Simulation summary

compound; symmetry; case; method; longest O–neighbour distance in the first coordination sphere [angstrom]; lattice strain perpendicular to the (001) planes [%]
orthorhombic-I zirconia; No. 61; biaxial ε_∥ = -1.6%, (001) plane; r2SCAN meta-GGA; 2.222; 1.147